Computed values

## Q³ α-cristobalite SiO₂(101) surface (4.9 SiOH nm⁻²), band of the Si-O stretch of OH bonded to Si (mixed with the bend of OH bonded to Si; motion of the slab's own bonds; 5 modes per cell) at the reacting site before the step O-SiMe3* + SiCl4 → O-SiCl3* + SiMe3Cl (earlier: SiMe3(NMe2) binds at O-H and loses NMe2 as HNMe2), 1.6 nm² surface cell
DFT (PBEsol) results
remark: not checked against measurements; rough, from few k-points
IR intensity per cell summed over both in-plane directions: 490 km/mol